aluminum arsenide, V_Al–H_i complex, charge 0, C3v symmetry, local vibrational mode: the highest of 2, mainly a stretch of As-H
functional: RPBE at r2SCAN's lattice
remark: the ground state's spin is unsure
harmonic vibrational frequency (64-site supercell, single k-point): 2092 cm⁻¹

clean Mo(110) surface, band of the symmetric Mo-N stretch of NH2 bonded to two Mo (one mode per cell) at the reacting site before the step NH2* → NH* + H* (earlier: NH2 is adsorbed alone), lateral cell size 1.1 nm²
functional: rev-vdW-DF2
remark: such values missed their lab check in r2SCAN+rVV10
ω_harm: 504 cm⁻¹

otherwise hydrogen-covered silicon (110) face, loss peak (mostly the Si-H stretch of SiH bonded to Ge and two Si) in the infrared difference spectrum (after less before, reacting groups only, field normal to the surface, 20 cm-1 line width) of the step SiH3CH3(g) → SiH2CH3* + H* (at two bonded surface atoms (bare Ge and bare Ge)), lateral cell size 1.3 nm²
functional: r2SCAN+rVV10
remark: the product may have lower forms
ω_harm: 2128 cm⁻¹

β-Si3N4(0001) with 6.0 NH2 and 6.0 NH per nm², band of the less bonded N-H stretch of hydrogen-bonded NH2 bonded to Hf and Si (one mode per cell) at the reacting site after the step N-HfCl3* + NH3 → N-HfCl2(NH2)* + HCl (earlier: HfCl4 binds at N-H and loses Cl as HCl), 1.5 nm² cell
functional: r2SCAN+rVV10
remark: such values missed their lab check in r2SCAN+rVV10; the product may have lower forms
ω_harm: 3517 cm⁻¹
harmonic wavenumber ν̃ of the deuterated analogue (D instead of H): 2580 cm⁻¹

CuAu-I ordered InGaAs2, Si_In–V_In complex, In and Ga in alternate (001) planes (the real alloy is mostly random), charge -1, Cs symmetry, local vibrational mode: the 3rd highest of 3
functional: RPBE at r2SCAN's lattice
harmonic vibrational frequency (64-site supercell, single k-point): 342 cm⁻¹

hydroxylated α-Al2O3(0001), with 15.3 bridging OH per nm², band of the scissor of CH2 bonded to C and Si (one mode per cell) at the reacting site after the step O-H* + Si(nPr)Cl3 → O-Si(nPr)Cl2* + HCl, 1.4 nm² cell
functional: r2SCAN+rVV10
remark: such values missed their lab check in r2SCAN+rVV10; the product may have lower forms
ω_harm: 1439 cm⁻¹
harmonic wavenumber ν̃ of the deuterated analogue (D instead of H): 1054 cm⁻¹

gallium phosphide, Be_Ga defect, charge -1, Td symmetry, local vibrational mode: the highest of 3, 3-fold degenerate
functional: PBEsol at r2SCAN's lattice
harmonic vibrational frequency (64-site supercell, single k-point): 516 cm⁻¹

beta-gallium oxide in #12, Mg_Ga–Si_Ga complex, charge 0, at a 6-fold site of Ga and a 4-fold site of Ga, C1 symmetry, local vibrational mode: the 2nd highest of 4, mainly a stretch of O-Si
functional: PBEsol at r2SCAN's lattice
remark: its lab check passed, but had no case like this
harmonic vibrational wavenumber: 861 cm⁻¹

O-terminated TiN(111) (a full O layer at the next N sites) with H on 1/3 of the O atoms, band of the antisymmetric Ti-O stretch of OH bonded to three Ti (2 modes per cell) at the reacting site before the step O-H* + SiMe3(NMe2) → O-SiMe3* + HNMe2, lateral cell size 0.9 nm²
functional: DFT-PBEsol
remark: such values missed their lab check in r2SCAN+rVV10; an idealized termination; less sure, as it couples to atoms that were held
intensity-weighted average harmonic wavenumber: 326 cm⁻¹

hafnium oxide in #29, H_i–O_i complex, charge -1, at a 3-fold site of O, C1 symmetry, local vibrational mode: the 3rd highest of 3, a bend or wag of H across its bond to O
functional: PBEsol at r2SCAN's lattice
harmonic vibrational wavenumber: 919 cm⁻¹

hydroxylated (101) face of α-cristobalite SiO2 with 4.9 OH nm⁻² present as single silanols, band of the Hf-O stretch of OH bonded to Hf (mixed with the antisymmetric Hf-O stretch of O bonded to two Hf; one mode per cell) at the reacting site after the step Hf-O-H* + HfCl4 → Hf-O-HfCl3* + HCl (earlier: HfCl4 binds at O-H and loses Cl as HCl, then H2O replaces the grafted group's Cl with OH, releasing HCl (three times)), lateral cell size 1.6 nm²
functional: r2SCAN+rVV10
remark: such values missed their lab check in r2SCAN+rVV10; the product may have lower forms; less sure, as it couples to atoms that were held
ω_harm: 643 cm⁻¹
harmonic wavenumber ν̃ of the deuterated analogue (D instead of H): 626 cm⁻¹

clean Rh(111) surface, band of the in-plane vibration of H bonded to three Rh (the lower in wavenumber of 2 such; one mode per cell) at the reacting site after the step N2H4 → NHNH2* + H* (N2H4 dissociates at a bond to H), lateral cell size 1.0 nm²
functional: DFT-PBEsol
remark: such values missed their lab check in r2SCAN+rVV10; the product may have lower forms
ω_harm: 792 cm⁻¹